First-principles data

[r²SCAN+rVV10 and r²SCAN] AsOF in P21 (remark: signs depend on the cell's orientation): piezoelectric strain coefficient (d14) = 4.2 pC/N, piezoelectric strain coefficient (d16) = -2.7 pC/N, piezoelectric strain coefficient (d21) = -10.2 pC/N, piezoelectric strain coefficient (d22) = -15.8 pC/N, piezoelectric strain coefficient (d23) = 10.6 pC/N, piezoelectric strain coefficient (d25) = 11.9 pC/N
[r2SCAN] Ag1 Ga1 S3 Zn1 in Cm, #8 (remark: signs depend on the cell's orientation): piezoelectric strain coefficient (d31) = 0.6 pC/N, piezoelectric strain coefficient (d32) = -1.0 pC/N, piezoelectric strain coefficient (d33) = 0.6 pC/N, piezoelectric strain coefficient (d35) = 4.4 pC/N
[r2SCAN] Mg1 S1 Se1 Zn1 in P3m1, #156 (remark: signs depend on the cell's orientation): piezoelectric strain coefficient (d15) = -8.7 pC/N, piezoelectric strain coefficient (d22) = 5.0 pC/N, piezoelectric strain coefficient (d31) = -1.7 pC/N, piezoelectric strain coefficient (d33) = 3.4 pC/N
[r²SCAN+rVV10 and r²SCAN] Al1 Se6 Y3 in Cmc2_1, #36 (remark: signs depend on the cell's orientation): piezoelectric strain coefficient (d15) = 2.2 pC/N, piezoelectric strain coefficient (d24) = 0.1 pC/N, piezoelectric strain coefficient (d31) = -0.5 pC/N, piezoelectric strain coefficient (d32) = -1.5 pC/N, piezoelectric strain coefficient (d33) = 1.0 pC/N
[r2SCAN] hexagonal BiPO4 in P3121 (remark: signs depend on the cell's orientation): piezoelectric strain coefficient (d11) = -20.6 pC/N, piezoelectric strain coefficient (d14) = -8.2 pC/N
[r²SCAN+U and HSE06] O4 Ti1 V1 in Cm, #8 (remark: signs depend on the cell's orientation): piezoelectric strain coefficient (d31) = 1.6 pC/N, piezoelectric strain coefficient (d32) = -2.3 pC/N, piezoelectric strain coefficient (d33) = -3.9 pC/N, piezoelectric strain coefficient (d35) = 1.0 pC/N
[r2SCAN] N3 W1 Y1 in Pmc2_1, #26 (remark: signs depend on the cell's orientation): piezoelectric strain coefficient (d15) = 12.6 pC/N, piezoelectric strain coefficient (d24) = 9.1 pC/N, piezoelectric strain coefficient (d31) = -5.2 pC/N, piezoelectric strain coefficient (d32) = -1.5 pC/N, piezoelectric strain coefficient (d33) = 20.7 pC/N
[r²SCAN+rVV10 and r²SCAN] ε-gallium telluride (remark: signs depend on the cell's orientation): piezoelectric strain coefficient (d22) = 1.9 pC/N